Computed values

compound; system; theory; perpendicular kinetic energy E_⊥ of GeCl at 16.19 fs [eV]; perpendicular kinetic energy E_⊥ of GeCl at 31.59 fs [eV]; perpendicular kinetic energy E_⊥ of GeCl at 51.39 fs [eV]; perpendicular kinetic energy E_⊥ of GeCl at 75.59 fs [eV]; perpendicular kinetic energy E_⊥ of GeCl at 104.19 fs [eV]; perpendicular kinetic energy E_⊥ of GeCl at 139.39 fs [eV]
Si0.5Ge0.5(100)-(2 × 1) with singly H-capped dimer atoms and 4.9 × 10¹⁴ cm⁻² of H replaced by Cl; recoil ejection of GeCl from the surface, kick along the outward normal to the group GeCl as a whole, which has 2 Ge-Si and 1 Ge-Ge bonds to the surface and whose Ge lies 2.10 Å below the highest atom, 1.22 nm² cell at 0 K, one trajectory after a recoil of 7.221 eV; r2SCAN molecular dynamics; 6.25; 4.50; 2.79; 1.94; 1.37; 0.87